| compound | space group | system | theory | remark | result | lab value |
|---|---|---|---|---|---|---|
| In2AlNSb2 | P3m1 | - | PET-OMat-S (machine-learned potential) | - | lowest optical phonon at the zone centre (negative if imaginary) 25.84 cm⁻¹ | - |
| TaMo2N | C2/m | on the lattice of TaV2N | r2SCAN+rVV10 | - | density of states within about 0.2 eV of the Fermi level 0.467 states/eV per atom; mean Fermi velocity 5.890 10⁵ m/s | - |
| SrPtAuIn | R3m | - | AM05 | - | volume 24.1 Å³ per atom | - |
| TlAlPAs | R3m | - | PET-OMAD-S (machine-learned potential) | - | shear modulus (Hill average) 29.42 GPa; Young's modulus (Hill average) 75.97 GPa; elastic constant C11 107.2 GPa; elastic constant C12 41.35 GPa; elastic constant C13 32.77 GPa; elastic constant C33 117.3 GPa | - |
| RbLiMgSe2 | I-4m2 | - | TASK | - | computed smallest direct gap 5.025 eV | - |
| In2BiSbS2 | Cm | uniaxially strained by -2% along [010] | DFT-LDA | - | computed smallest direct gap 0.724 eV | - |
| TiMoSi | P4/nmm | - | optB88-vdW | - | density of states within about 0.2 eV of the Fermi level 0.691 states/eV per atom | - |
| Au2TiAl | Fm-3m | - | PET-OMat-S (machine-learned potential) | - | lowest optical phonon at the zone centre (negative if imaginary) 77.45 cm⁻¹ | - |
| VMo7 | P4/mmm | - | HSE | without LO-TO splitting | top optical phonon 295 cm⁻¹ | - |
| CoPdSi | F-43m | in the unit cell of IrPdSi | PBEsol+SOC | - | density of states within about 0.2 eV of the Fermi level 0.752 states/eV per atom; largest spin moment on one atom 0.126 μB; largest orbital moment on one atom, in size 0.009 μB | - |
| MgTaCo2 | P4/mmm | -0.8% biaxial strain parallel to (001) | r2SCAN+rVV10 | - | density of states within about 0.2 eV of the Fermi level 0.455 states/eV per atom; mean Fermi velocity 3.983 10⁵ m/s; spin polarisation near the Fermi level 49.69 %; largest spin moment on one atom 0.970 μB; energy relative to the unstrained cell 1.894 meV/atom; mean in-plane stress, positive in tension -2.612 GPa | - |
| IrRh3 | P-6m2 | - | AM05 | - | volume 13.6 Å³ per atom | - |
| Ru2Pt | R32 | - | HSE | - | volume 13.8 Å³ per atom | - |
| Nb2Co5Ni | Cmmm | - | GGA-PBEsol | - | volume 11.8 Å³ per atom | - |
| chalcopyrite CdSnP2 | I-42d | - | PET-OMAD-S (machine-learned potential) | - | bulk modulus 61 GPa | - |
| Sc6Sn2C | Fm-3m | - | HSE | - | energy of formation -0.69 eV per atom | - |
| SbScSe2Te | Cm | - | DFT-LDA | - | mean electron mass 0.61 electron masses | - |
| TiVI6 | P-31m | - | r²SCAN | not the ground state | largest spin moment on one atom 2.483 μB | - |
| CaAgSeBr | R-3m | - | r2SCAN+D3(BJ) | without LO-TO splitting | top optical phonon 245 cm⁻¹ | - |
| Hf3S4Te2 | P3m1 | - | rVV10 | - | volume 25.5 Å³ per atom | - |
| AcAgOS | P4/nmm | - | GGA-PBEsol | doubtful | static permittivity 22.3 | - |
| cubic cadmium(II) selenide | F-43m | +1% biaxial strain parallel to (110) | PBE0 | - | computed band gap 1.80 eV | unstrained CdSe (zincblende, F-43m): band gap 1.7 eV (300 K) |
| CrWN2 | Pmm2 | - | PET-OMAD-S (machine-learned potential) | - | shear modulus (Hill average) 124.3 GPa; Young's modulus (Hill average) 332.4 GPa; Poisson's ratio (Hill average) 0.338; longitudinal speed of sound in a polycrystal 6.469 km/s; transverse speed of sound in a polycrystal 3.204 km/s; elastic Debye temperature 513.8 K | - |
| Cd2AsI | I-42d | - | PET-OMAD-S (machine-learned potential) | without LO-TO splitting | top optical phonon 244 cm⁻¹ | - |